{"compound": "H4CrO2Cl2", "space_group": "C2/m", "system": "F substituting for O, 1 in 6", "method": "DFT-PBEsol", "remark": "not the ground state", "total spin moment per cell [Bohr magnetons]": 13}
{"compound": "Sn2Ir2Ce", "space_group": "Cmme", "system": "lanthanum atom occupying a cerium lattice site, 1 in 6", "method": "DFT-PBEsol", "remark": "doubtful", "total spin moment per cell [Bohr magnetons]": 3.622}